TiN (100), bare, reaction [C4H9S]* + MoCp2H2 → H* + [C4H9S]MoH(C5H5)2 (MoCp2H2 = bis(cyclopentadienyl)dihydridomolybdenum) at a full inhibitor layer of butanethiol (bound by BuSH → C4H9S* + ½ H2; 5.6 per nm²), less one molecule per cell,, cell footprint 1.78 nm², gas pressure set to 10 Pa by transition-state theory on optB88-vdW//r2SCAN+rVV10 (remark: not checked against measurements; a higher saddle may lie on the way; from a constrained structure, not a true saddle; other bonds change too; the reference layer relaxed to a lower form; with estimated vibrations) => log10 of the rate constant of the reverse reaction in s⁻¹ at 250 °C 1.0
bare noncrystalline HfO2, reaction Hf(NEtMe)4 → Hf(NEtMe)3* + NEtMe* (Hf(NEtMe)4 = tetrakis(ethylmethylamido)hafnium), cell footprint 1.19 nm², gas pressure set to 10 Pa by transition-state theory on HSE06-D3(BJ)//r2SCAN+rVV10 (remark: r2SCAN+rVV10 missed its lab check on sticking probabilities; crowded by its periodic images; one patch of a glass that a learned potential made) => log10 of the rate constant of the reverse reaction in s⁻¹ at 250 °C 0.5, log10 of the reactive sticking probability at 250 °C 0.0